Crystal, Space group, System, Functional, Result
Nb2Ru, #164, -, PBEsol, enthalpy of formation -0.23 eV per atom
GdSnC, #129, in the unit cell of GdSnO, MS-PBEl, net magnetization 2.27 Bohr magnetons per atom
Cd2MgS3, #186, -, PET-MAD-S 1.6 (machine-learned potential), atomic volume 24.5 Å^3/atom
Li2SiSe2S, #9, -, LDA, electron effective mass m* 0.42 m0